Fe6Co5Ni in P-3m1 by EAM (force field) → shear modulus (Hill average) 63.94 GPa, Young's modulus (Hill average) 171.3 GPa, elastic constant C11 309.9 GPa, elastic constant C12 128.7 GPa, elastic constant C13 94.15 GPa, elastic constant C33 345.5 GPa
Ni3Pd2 in R-3m by EAM (force field) → shear modulus (Hill average) 54.19 GPa, Young's modulus (Hill average) 145.2 GPa, elastic constant C11 236.5 GPa, elastic constant C12 113.6 GPa, elastic constant C13 98.48 GPa, elastic constant C33 262.7 GPa
Ge2Ni3Pd3Si in P-62m by SevenNet-0 (machine-learned potential) (remark: doubtful: it relaxed to a cell whose proportions differ from the given one's by over 8%) → shear modulus (Hill average) 40.90 GPa, Young's modulus (Hill average) 113.5 GPa, elastic constant C11 218.4 GPa, elastic constant C12 138.8 GPa, elastic constant C13 145.1 GPa, elastic constant C33 209.6 GPa
K2TlCl3 in Immm by r2SCAN → shear modulus (Hill average) 9.06 GPa, Young's modulus (Hill average) 23.63 GPa, Poisson's ratio (Hill average) 0.304, longitudinal speed of sound in a polycrystal 3.087 km/s, transverse speed of sound in a polycrystal 1.639 km/s, elastic Debye temperature 171.9 K
CuGeNi5Sc2 in Cm by SevenNet-0 (machine-learned potential) → shear modulus (Hill average) 35.46 GPa, Young's modulus (Hill average) 98.04 GPa, highest zone-centre vibration of the computed cell 337.1 cm⁻¹, energy of mixing from Sc2Ni6Ge and Sc2Cu6Ge in the C2/m structure -6.196 meV/atom, Poisson's ratio (Hill average) 0.382, longitudinal speed of sound in a polycrystal 5.158 km/s
O4SnV in Cmmm by vdW-DF2 → shear modulus (Hill average) 97.10 GPa, Young's modulus (Hill average) 247.5 GPa, largest spin moment on one atom 0.978 μB, Poisson's ratio (Hill average) 0.275, longitudinal speed of sound in a polycrystal 7.560 km/s, transverse speed of sound in a polycrystal 4.215 km/s
Cs2SbTl in Imm2 by PET-MAD-S 1.6 (machine-learned potential) → shear modulus (Hill average) 8.42 GPa, Young's modulus (Hill average) 20.82 GPa, Poisson's ratio (Hill average) 0.236, longitudinal speed of sound in a polycrystal 2.103 km/s, transverse speed of sound in a polycrystal 1.236 km/s, elastic Debye temperature 115.0 K
Mg5ZnGeO8 in Immm by rigid-ion Morse (force field) → shear modulus (Hill average) 87.08 GPa, Young's modulus (Hill average) 218.7 GPa, highest zone-centre vibration of the computed cell 807.6 cm⁻¹, energy of mixing from Mg6GeO8 and Zn6GeO8 in the Fm-3m structure 0.716 meV/atom, Poisson's ratio (Hill average) 0.256, longitudinal speed of sound in a polycrystal 7.895 km/s
In10LaLi2Pr in I4/mmm by MACE-MPA-0 (machine-learned potential) → shear modulus (Hill average) 23.63 GPa, Young's modulus (Hill average) 58.51 GPa, highest zone-centre vibration of the computed cell 354.2 cm⁻¹, energy of mixing from LaLiIn5 and PrLiIn5 in the P4/mmm structure 0.230 meV/atom, Poisson's ratio (Hill average) 0.238, longitudinal speed of sound in a polycrystal 3.197 km/s
Al3B2N5 in Imm2 by PET-OMat-S (machine-learned potential) → shear modulus (Hill average) 156.3 GPa, Young's modulus (Hill average) 384.4 GPa, Poisson's ratio (Hill average) 0.230, Vickers hardness (empirical estimate) 23.60 GPa, longitudinal speed of sound in a polycrystal 11.60 km/s, transverse speed of sound in a polycrystal 6.872 km/s
F2Rb6STe in Fm-3m by B3PW91 → shear modulus (Hill average) 11.84 GPa, Young's modulus (Hill average) 29.65 GPa, Poisson's ratio (Hill average) 0.252, longitudinal speed of sound in a polycrystal 3.156 km/s, transverse speed of sound in a polycrystal 1.817 km/s, elastic Debye temperature 187.5 K
B4TaW2 in Immm by SevenNet-l3i5 (machine-learned potential) → shear modulus (Hill average) 124.2 GPa, Young's modulus (Hill average) 330.9 GPa, Poisson's ratio (Hill average) 0.332, longitudinal speed of sound in a polycrystal 5.904 km/s, transverse speed of sound in a polycrystal 2.962 km/s, elastic Debye temperature 460.4 K
FeP2Ru in Pmc21 by SevenNet-0 (machine-learned potential) (remark: doubtful: it relaxed to a cell whose proportions differ from the given one's by over 8%) → shear modulus (Hill average) 64.67 GPa, Young's modulus (Hill average) 175.2 GPa, Poisson's ratio (Hill average) 0.354, longitudinal speed of sound in a polycrystal 6.285 km/s, transverse speed of sound in a polycrystal 2.984 km/s, elastic Debye temperature 430.5 K
Ag7AuGa2Sb in Cm by MACE-MPA-0 (machine-learned potential) → shear modulus (Hill average) 14.34 GPa, Young's modulus (Hill average) 40.37 GPa, highest zone-centre vibration of the computed cell 136.4 cm⁻¹, energy of mixing from Au8Ga2Sb and Ag8Ga2Sb in the C2/m structure -11.96 meV/atom, Poisson's ratio (Hill average) 0.407, longitudinal speed of sound in a polycrystal 3.043 km/s
BrCl5LiNaPb2 in P1 by PET-OMat-S+D3(BJ) (machine-learned potential) → shear modulus (Hill average) 7.98 GPa, Young's modulus (Hill average) 21.30 GPa, highest zone-centre vibration of the computed cell 250.2 cm⁻¹, energy of mixing from LiNaPb2Cl6 and LiNaPb2Br6 in the R3 structure 0.154 meV/atom, Poisson's ratio (Hill average) 0.335, longitudinal speed of sound in a polycrystal 2.713 km/s
LaNi2ScSi2 in P-3m1 by PET-OMat-S (machine-learned potential) → shear modulus (Hill average) 55.70 GPa, Young's modulus (Hill average) 142.2 GPa, elastic constant C11 207.3 GPa, elastic constant C12 72.01 GPa, elastic constant C13 61.39 GPa, elastic constant C33 159.1 GPa
Ag12Ga3Pt in Im-3m by PET-MAD-S 1.6 (machine-learned potential) → shear modulus (Hill average) 21.62 GPa, Young's modulus (Hill average) 59.55 GPa, highest zone-centre vibration of the computed cell 157.8 cm⁻¹, energy of mixing from PtAg3 and GaAg3 in the Pm-3m structure 3.927 meV/atom, Poisson's ratio (Hill average) 0.377, longitudinal speed of sound in a polycrystal 3.245 km/s
AlCo3Sc2 in P63/mmc by MACE-MPA-0 (machine-learned potential) → shear modulus (Hill average) 34.89 GPa, Young's modulus (Hill average) 95.35 GPa, elastic constant C11 204.7 GPa, elastic constant C12 85.65 GPa, elastic constant C13 82.93 GPa, elastic constant C33 165.8 GPa
Ag2Cr2S6Si in C2/m by PET-OMat-S (machine-learned potential) (remark: not the ground state) → shear modulus (Hill average) 19.86 GPa, Young's modulus (Hill average) 53.16 GPa, Poisson's ratio (Hill average) 0.338, longitudinal speed of sound in a polycrystal 4.538 km/s, transverse speed of sound in a polycrystal 2.245 km/s, elastic Debye temperature 273.3 K
BaS2Zn in P42/m by optB88-vdW → shear modulus (Hill average) 14.51 GPa, Young's modulus (Hill average) 37.72 GPa, elastic constant C11 47.89 GPa, elastic constant C12 14.90 GPa, elastic constant C13 25.50 GPa, elastic constant C33 61.54 GPa
P4Sc5Se in I4/m by PET-OMat-S (machine-learned potential) → shear modulus (Hill average) 60.90 GPa, Young's modulus (Hill average) 150.2 GPa, elastic constant C11 197.8 GPa, elastic constant C12 49.06 GPa, elastic constant C13 33.35 GPa, elastic constant C33 217.3 GPa
GdO6Sc2Y in Pmn21 by SevenNet-l3i5+D3(BJ) (machine-learned potential) → shear modulus (Hill average) 75.81 GPa, Young's modulus (Hill average) 197.2 GPa, highest zone-centre vibration of the computed cell 651.6 cm⁻¹, energy of mixing from GdScO3 and YScO3 in the Pnma structure 0.107 meV/atom, Poisson's ratio (Hill average) 0.300, longitudinal speed of sound in a polycrystal 6.781 km/s
Au3Co4CuNi2Pt6 in P1 by MACE-MPA-0 (machine-learned potential) → shear modulus (Hill average) 60.65 GPa, Young's modulus (Hill average) 165.6 GPa, highest zone-centre vibration of the computed cell 244.8 cm⁻¹, energy of mixing from Co2Pt3NiCu2 and Co2Pt3NiAu2 in the C2/m structure 0.933 meV/atom, Poisson's ratio (Hill average) 0.365, longitudinal speed of sound in a polycrystal 4.255 km/s
GeI4La4Pb in C2/m by MACE-MPA-0+D3(BJ) (machine-learned potential) → shear modulus (Hill average) 12.51 GPa, Young's modulus (Hill average) 32.30 GPa, highest zone-centre vibration of the computed cell 156.8 cm⁻¹, energy of mixing from La2PbI2 and La2GeI2 in the R-3m structure 2.484 meV/atom, Poisson's ratio (Hill average) 0.291